Calculated properties

hybrid DFT (HSE06) predicts that a Se_F center in rhombohedral yttrium oxyfluoride (R-3m) (chemical potentials referenced to the elemental phases) (remark: not checked against measurements) has a defect formation enthalpy with the Fermi energy at midgap of 7.68 eV, an equilibrium charge state for a mid-gap Fermi level of -1 e, an E_f(q = +1, E_F = E_VBM) of 5.75 eV and an E_f(q = -1, E_F = E_VBM) of 11.00 eV.

r2SCAN with HSE06 band edges gives a Ta_La center in rhombohedral lanthanum aluminum oxide (R-3c) (chemical potentials referenced to the elemental phases) (remark: not checked against measurements) a defect formation enthalpy with the Fermi energy at midgap of 4.51 eV and an equilibrium charge state for a mid-gap Fermi level of 2 e.

r2SCAN with HSE06 band edges gives a Mo_Al center in tetragonal InAlP2 (P-4m2) (chemical potentials referenced to the elemental phases) (remark: not checked against measurements) a defect formation enthalpy with the Fermi energy at midgap of 2.77 eV and an equilibrium charge state for a mid-gap Fermi level of 1 e.

hybrid DFT (HSE06) gives a N_i center in C-type scandium(III) oxide (chemical potentials referenced to the elemental phases) (remark: a lower state may be missing; not checked against measurements) a defect formation enthalpy with the Fermi energy at midgap of 4.55 eV, an equilibrium charge state for a mid-gap Fermi level of 0.00 e, an E_f(q = +3, E_F = E_VBM) of -0.64 eV, an E_f(q = +2, E_F = E_VBM) of 0.25 eV, an E_f(q = +1, E_F = E_VBM) of 2.33 eV and an E_f(q = 0, E_F = E_VBM) of 4.55 eV.

hybrid DFT (HSE06) gives a H_i center in cubic Ga7AlAs8 (F-43m) (ordered alloy, chemical potentials referenced to the elemental phases) (remark: a lower state may be missing; not checked against measurements) a defect formation enthalpy with the Fermi energy at midgap of 1.40 eV, an equilibrium charge state for a mid-gap Fermi level of 1 e, an E_f(q = +1, E_F = E_VBM) of 0.66 eV and an E_f(q = -1, E_F = E_VBM) of 2.35 eV.

rev-vdW-DF2 with HSE06 band edges gives F on O's site in Zn2SnO4 (P4122) (on the 8d site with 3 Zn + 1 Sn neighbours at a mean 2.04 Å, with the pure elements as reservoirs) (remark: not checked against measurements) a defect formation enthalpy with the Fermi energy at midgap of -1.64 eV and an equilibrium charge state for a mid-gap Fermi level of 1 e.

r2SCAN with HSE06 band edges gives Be on Al's site in InAl3As4 (P-43m) (an ordered alloy, with the pure elements as reservoirs) (remark: not checked against measurements) a defect formation enthalpy with the Fermi energy at midgap of 0.84 eV and an equilibrium charge state for a mid-gap Fermi level of -1 e.

hybrid DFT (HSE06) gives interstitial Pd in Al4Sb3As (P-43m) (an ordered alloy, with the pure elements as reservoirs) (remark: a lower state may be missing; a hybrid suits this metal reservoir poorly; not checked against measurements) a defect formation enthalpy with the Fermi energy at midgap of -0.04 eV, an equilibrium charge state for a mid-gap Fermi level of 0.00 e, an E_f(q = +1, E_F = E_VBM) of -0.15 eV and an E_f(q = 0, E_F = E_VBM) of -0.04 eV.

rev-vdW-DF2 with HSE06 band edges predicts that a Cr_i center in 2H-molybdenum diselenide (P63/mmc) (chemical potentials referenced to the elemental phases) (remark: a lower state may be missing; not checked against measurements) has a defect formation enthalpy with the Fermi energy at midgap of 2.10 eV and an equilibrium charge state for a mid-gap Fermi level of 1 e.

r2SCAN with HSE06 band edges gives an As_O center in orthorhombic SBT (Cmc21) (at the 8b position with 1 tantalum neighbors averaging 1.89 Å away, atoms exchanged with the elements in their pure form) (remark: an unsure finite-size correction; not checked against measurements) a defect formation enthalpy with the Fermi energy at midgap of 0.20 eV and an equilibrium charge state for a mid-gap Fermi level of 7 e.

rev-vdW-DF2 with HSE06 band edges gives a Ge_Sb center in tetragonal Al2SbAs (P-4m2) (ordered alloy, chemical potentials referenced to the elemental phases) (remark: not checked against measurements) a defect formation enthalpy with the Fermi energy at midgap of 0.58 eV and an equilibrium charge state for a mid-gap Fermi level of -1 e.

rev-vdW-DF2 with HSE06 band edges gives a Sr_Nb center in B-niobia (chemical potentials referenced to the elemental phases) (remark: not checked against measurements) a defect formation enthalpy with the Fermi energy at midgap of 4.58 eV and an equilibrium charge state for a mid-gap Fermi level of -3 e.

r2SCAN with HSE06 band edges predicts that a Se_P center in cubic GaAl3P4 (P-43m) (ordered alloy, chemical potentials referenced to the elemental phases) (remark: not checked against measurements) has a defect formation enthalpy with the Fermi energy at midgap of -0.30 eV and an equilibrium charge state for a mid-gap Fermi level of 1 e.

hybrid DFT (HSE06) predicts that a Pb_Nb center in trigonal LN (chemical potentials referenced to the elemental phases) (remark: a hybrid suits this metal reservoir poorly; not checked against measurements) has a defect formation enthalpy with the Fermi energy at midgap of 8.06 eV, an equilibrium charge state for a mid-gap Fermi level of -1 e, an E_f(q = +1, E_F = E_VBM) of 7.92 eV, an E_f(q = -1, E_F = E_VBM) of 10.63 eV and an E_f(q = -3, E_F = E_VBM) of 17.80 eV.

hybrid DFT (HSE06) gives a Co_i center in rhombohedral bismuth(III) telluride (R-3m) (chemical potentials referenced to the elemental phases) (remark: a lower state may be missing; a hybrid suits this metal reservoir poorly; not checked against measurements) a defect formation enthalpy with the Fermi energy at midgap of 0.11 eV, an equilibrium charge state for a mid-gap Fermi level of 2 e, an E_f(q = +2, E_F = E_VBM) of -0.75 eV and an E_f(q = +1, E_F = E_VBM) of -0.31 eV.

rev-vdW-DF2 with HSE06 band edges predicts that a Sc_Ge center in cristobalite-like germanium diselenide (I-42d) (chemical potentials referenced to the elemental phases) (remark: not checked against measurements) has a defect formation enthalpy with the Fermi energy at midgap of -2.37 eV and an equilibrium charge state for a mid-gap Fermi level of -1 e.